Simulation summary

* barium disilicide (BaSi$_{2}$) (space group P6/mmm), As-for-Si substitution, 1 in 24: PBEsol lattice constant a 4.162 Å, lattice constant c 4.953 Å, mean distance from the doped site to its 3 nearest neighbours 2.538 Å, change in volume per atom 1.795 %
* Re2C (space group P63/mmc), Ag substituting for Re, 1 in 16: PBEsol lattice constant a 2.845 Å, lattice constant c 9.880 Å, mean distance from the doped site to its 3 nearest neighbours 2.292 Å, change in volume per atom 0.912 %
* Li$_{2}$AgBr$_{3}$ (space group C2/m): PBE lattice constant a 6.929 Å, lattice constant b 11.99 Å, lattice constant c 6.921 Å, density 4.434 g/cm³, mean distance to the nearest neighbour 2.781 Å, β of the conventional cell 109.6 °
* ordered AlP$_{0.75}$As$_{0.25}$ (space group Amm2), Sn-for-Al substitution (next to 1 As and 3 P), 1 in 16: LDA lattice constant a 3.884 Å, lattice constant b 7.841 Å, lattice constant c 10.97 Å, mean distance from the doped site to its 4 nearest neighbours 2.545 Å, change in volume per atom 1.130 %